YMoN$_3$ (P2$_1$/m) / PBEsol (remark: doubtful) / mean electronic relative permittivity: 8.211 / long-wavelength refractive index (mean over directions): 2.865